{"compound": "reduced-density amorphous InGaZnO4 (ρ = 4.75 g cm⁻³)", "system": "In atom (bonded to 4 O at 2.02 to 2.12 Å), quenched sample no. 3, free of defects", "method": "LAK on r²SCAN geometries", "remark": "such values missed their lab check, which had only other elements; a learned potential made the glass; the sign means little, as η is near 1", "C_Q (e²qQ/h) of ¹¹⁵In [MHz]": 265}
{"compound": "amorphous mixed oxide of indium, gallium and zinc in the atomic proportions 4:2:3", "system": "In atom (bonded to 5 O; 3.80 Å from the defect) at an O vacancy (charge 0; the missing O was bonded to 3 In; nearest metals In at 1.5 Å, In at 2.1 Å, In at 2.5 Å, Zn at 2.8 Å and Zn at 3.3 Å)", "method": "HSE06 on r²SCAN geometries", "remark": "such values missed their lab check, which had only other elements; a learned potential made the glass", "C_Q (e²qQ/h) of ¹¹⁵In [MHz]": -246}
{"compound": "amorphous mixed oxide of indium, gallium and zinc in the atomic proportions 5:1:3", "system": "In atom (bonded to 6 O; 3.86 Å from the defect) at interstitial H (charge -1; as H on metal; nearest metals In at 1.8 Å, Zn at 1.9 Å, In at 2.7 Å, Zn at 2.8 Å and Zn at 3.6 Å)", "method": "HSE06 on r²SCAN geometries", "remark": "such values missed their lab check, which had only other elements; a learned potential made the glass; usually not the lowest form at this charge; the sign means little, as η is near 1", "C_Q (e²qQ/h) of ¹¹⁵In [MHz]": 194}
{"compound": "amorphous indium gallium oxide with an atomic In:Ga ratio of 3:1", "system": "In atom (bonded to 5 O at 2.08 to 2.18 Å), quenched sample no. 4, free of defects", "method": "HSE06 on r²SCAN geometries", "remark": "such values missed their lab check, which had only other elements; a learned potential made the glass", "C_Q (e²qQ/h) of ¹¹⁵In [MHz]": 196}
{"compound": "amorphous In-Zn oxide (In:Zn = 1:1)", "system": "In atom (neighbours O at 2.10, 2.16, 2.17, 2.18, 2.28 and 2.32 Å; nearest metal Zn at 3.10 Å; 3.83 Å from the defect) at interstitial H (charge +1; as a hydroxyl; nearest metals In at 2.5 Å, In at 2.6 Å, In at 2.9 Å, In at 3.2 Å and Zn at 3.2 Å)", "method": "HSE06 on r²SCAN geometries", "remark": "such values missed their lab check, which had only other elements; a learned potential made the glass; includes a lasting rearrangement of the glass", "C_Q (e²qQ/h) of ¹¹⁵In [MHz]": 57, "quadrupolar asymmetry parameter ηQ": 0.34}
{"compound": "amorphous In-Ga-Zn oxide (In:Ga:Zn = 2:1:1)", "system": "In atom (bonded to 6 O; 3.84 Å from the defect) at an O vacancy (charge 0; the missing O was bonded to 2 In and 2 Zn; nearest metals Zn at 1.6 Å, In at 1.9 Å, In at 2.2 Å, Zn at 2.4 Å and In at 3.5 Å)", "method": "r2SCAN", "remark": "such values missed their lab check, which had only other elements; a learned potential made the glass", "C_Q (e²qQ/h) of ¹¹⁵In [MHz]": -104, "quadrupolar asymmetry parameter ηQ": 0.68}
{"compound": "amorphous mixed oxide of indium, gallium and zinc in the atomic proportions 5:1:6", "system": "In atom (bonded to 6 O; 2.97 Å from the defect) at an O vacancy holding two H (charge +2; as one H on metal and a hydroxyl; the missing O was bonded to 3 In; nearest metals In at 2.0 Å, In at 2.3 Å, In at 2.6 Å, In at 2.9 Å and In at 3.3 Å)", "method": "HSE06 on r²SCAN geometries", "remark": "such values missed their lab check, which had only other elements; a learned potential made the glass", "C_Q (e²qQ/h) of ¹¹⁵In [MHz]": 138}
{"compound": "amorphous In-Ga oxide (In:Ga = 2:1)", "system": "In atom (bonded to 6 O; to 7 O without the defect; 2.67 Å from the defect) at interstitial H (charge +1; as a hydroxyl; nearest metals Ga at 2.3 Å, Ga at 2.5 Å, In at 2.7 Å, In at 3.1 Å and In at 3.3 Å)", "method": "r2SCAN", "remark": "such values missed their lab check, which had only other elements; a learned potential made the glass; includes a lasting rearrangement of the glass", "C_Q (e²qQ/h) of ¹¹⁵In [MHz]": -202, "quadrupolar asymmetry parameter ηQ": 0.34}
{"compound": "amorphous In-Ga-Zn oxide (In:Ga:Zn = 3:2:1)", "system": "In atom (bonded to 6 O; 3.61 Å from the defect) at interstitial H (charge +1; as a hydroxyl; nearest metals In at 2.5 Å, In at 2.7 Å, In at 2.7 Å, In at 2.9 Å and Ga at 2.9 Å)", "method": "LAK on r²SCAN geometries", "remark": "such values missed their lab check, which had only other elements; a learned potential made the glass", "C_Q (e²qQ/h) of ¹¹⁵In [MHz]": -46}
{"compound": "amorphous mixed oxide of indium, gallium and zinc in the atomic proportions 2:2:1", "system": "In atom (bonded to 6 O; 3.35 Å from the defect) at interstitial H (charge -1; as H on metal; nearest metals In at 1.9 Å, In at 2.0 Å, Ga at 2.8 Å, Ga at 3.0 Å and In at 3.3 Å)", "method": "LAK on r²SCAN geometries", "remark": "such values missed their lab check, which had only other elements; a learned potential made the glass; usually not the lowest form at this charge", "C_Q (e²qQ/h) of ¹¹⁵In [MHz]": 115}
{"compound": "amorphous mixed oxide of indium, gallium and zinc in the atomic proportions 1:1:2", "system": "In atom (bonded to 7 O at 2.12 to 2.52 Å), quenched sample no. 5, free of defects", "method": "r²SCAN with semicore states", "remark": "such values missed their lab check, which had only other elements; a learned potential made the glass", "C_Q (e²qQ/h) of ¹¹⁵In [MHz]": -111}
{"compound": "amorphous indium zinc oxide with an atomic In:Zn ratio of 1:3", "system": "In atom (with a share of the trapped electrons; neighbours O at 2.14, 2.19 and 2.20 Å; nearest metal Zn at 2.86 Å; 1.7 Å from the defect) at an O vacancy (charge 0; the missing O was bonded to 1 In and 3 Zn; nearest metals In at 1.7 Å, Zn at 1.8 Å, Zn at 1.9 Å, Zn at 2.3 Å and Zn at 3.4 Å)", "method": "r2SCAN", "remark": "such values missed their lab check, which had only other elements; a learned potential made the glass", "C_Q (e²qQ/h) of ¹¹⁵In [MHz]": -271, "quadrupolar asymmetry parameter ηQ": 0.09}
{"compound": "amorphous In2O3", "system": "In atom (bonded to 6 O; 2.54 Å from the defect) at interstitial H (charge -1; as H on metal; nearest metals In at 1.8 Å, In at 2.3 Å, In at 2.5 Å, In at 2.5 Å and In at 3.2 Å)", "method": "r2SCAN", "remark": "such values missed their lab check, which had only other elements; a learned potential made the glass; usually not the lowest form at this charge", "C_Q (e²qQ/h) of ¹¹⁵In [MHz]": 201, "quadrupolar asymmetry parameter ηQ": 0.18}
{"compound": "amorphous In-Ga-Zn oxide (In:Ga:Zn = 3:1:1)", "system": "In atom (bonded to 6 O; to 5 O without the defect; 2.70 Å from the defect) at interstitial H (charge -1; as a hydroxyl; nearest metals In at 2.7 Å, In at 2.8 Å, In at 2.9 Å, In at 3.0 Å and Zn at 3.1 Å)", "method": "HSE06 on r²SCAN geometries", "remark": "such values missed their lab check, which had only other elements; a learned potential made the glass; metals trap two of the electrons, and in HSE06 such forms are almost never as stable as charge +1; includes a lasting rearrangement of the glass", "C_Q (e²qQ/h) of ¹¹⁵In [MHz]": 207}
{"compound": "amorphous mixed oxide of indium, gallium and zinc in the atomic proportions 3:1:2", "system": "In atom (with a share of the trapped electrons; neighbours O at 2.13, 2.14 and 2.26 Å; nearest metal Zn at 2.57 Å; 2.4 Å from the defect) at interstitial H (charge -1; as a hydroxyl; nearest metals In at 2.4 Å, In at 2.5 Å, Ga at 2.6 Å, Zn at 2.7 Å and Zn at 2.8 Å)", "method": "HSE06 on r²SCAN geometries", "remark": "such values missed their lab check, which had only other elements; a learned potential made the glass; metals trap two of the electrons, and in HSE06 such forms are almost never as stable as charge +1", "C_Q (e²qQ/h) of ¹¹⁵In [MHz]": -435, "quadrupolar asymmetry parameter ηQ": 0.54}
{"compound": "amorphous In-Ga oxide (In:Ga = 1:1)", "system": "In atom (bonded to 5 O; 3.07 Å from the defect) at interstitial H (charge -1; as a hydroxyl; nearest metals Ga at 2.3 Å, In at 2.5 Å, In at 2.8 Å, In at 3.1 Å and In at 3.4 Å)", "method": "r2SCAN", "remark": "such values missed their lab check, which had only other elements; a learned potential made the glass; metals trap two of the electrons, and in HSE06 such forms are almost never as stable as charge +1; includes a lasting rearrangement of the glass", "C_Q (e²qQ/h) of ¹¹⁵In [MHz]": -325, "quadrupolar asymmetry parameter ηQ": 0.81}
{"compound": "amorphous In-Zn oxide (In:Zn = 2:1)", "system": "In atom (bonded to 6 O; 2.74 Å from the defect) at an O vacancy holding two H (charge +2; as one H on metal and a hydroxyl; the missing O was bonded to 2 In and 2 Zn; nearest metals In at 2.0 Å, Zn at 2.1 Å, In at 2.7 Å, Zn at 3.3 Å and Zn at 3.4 Å)", "method": "HSE06 on r²SCAN geometries", "remark": "such values missed their lab check, which had only other elements; a learned potential made the glass; the sign means little, as η is near 1", "C_Q (e²qQ/h) of ¹¹⁵In [MHz]": -177}
{"compound": "amorphous In-Zn oxide (In:Zn = 5:1)", "system": "In atom (bonded to 5 O; 2.84 Å from the defect) at interstitial H (charge -1; as a hydroxyl; nearest metals In at 2.4 Å, In at 2.7 Å, In at 2.7 Å, In at 2.7 Å and In at 2.8 Å)", "method": "HSE06 on r²SCAN geometries", "remark": "such values missed their lab check, which had only other elements; a learned potential made the glass; it may ionize in a larger cell; metals trap two of the electrons, and in HSE06 such forms are almost never as stable as charge +1", "C_Q (e²qQ/h) of ¹¹⁵In [MHz]": 211}
{"compound": "amorphous mixed oxide of indium, gallium and zinc in the atomic proportions 10:1:1", "system": "In atom (bonded to 5 O and 1 H; to 5 O without the defect; 1.90 Å from the defect) at interstitial H (charge -1; as H on metal; nearest metals In at 1.8 Å, In at 1.9 Å, Ga at 3.1 Å, Ga at 3.3 Å and In at 3.3 Å)", "method": "HSE06 on r²SCAN geometries", "remark": "such values missed their lab check, which had only other elements; a learned potential made the glass; usually not the lowest form at this charge; includes a lasting rearrangement of the glass", "C_Q (e²qQ/h) of ¹¹⁵In [MHz]": 153}